We ran CCSD(T)//PBE0-D3(BJ) on the gas-phase reaction Si(nBu)(NMe2)3 → SiH(NMe2)3 + C4H8 (C4H8: 1-butene) (remark: not checked against measurements) and found that its reaction enthalpy at 298 K is 117.5 kJ/mol.
We ran optB88-vdW//PBE0-D3(BJ) on the gas-phase reaction Ru(CH2CHCH2)2(cod) → RuH(CH2CHCH2)(cod) + CH2CCH2 (cod: 1,5-cyclooctadiene) (remark: not checked against measurements) and found that its reaction enthalpy at 298 K is 215.0 kJ/mol.
When the gas-phase reaction SiCl4 + HF → SiFCl3 + HCl is calculated with PBE0-D3(BJ), the reaction enthalpy at 298 K is -42.9 kJ/mol and the reaction entropy at 298 K and 1 bar is 13 J/(mol K).
When the gas-phase reaction Al(CH3)2Br → Al(CH2)Br + CH4 is calculated with r2SCAN-D4//PBE0-D3(BJ) (remark: not checked against measurements), the reaction enthalpy at 298 K is 285.2 kJ/mol.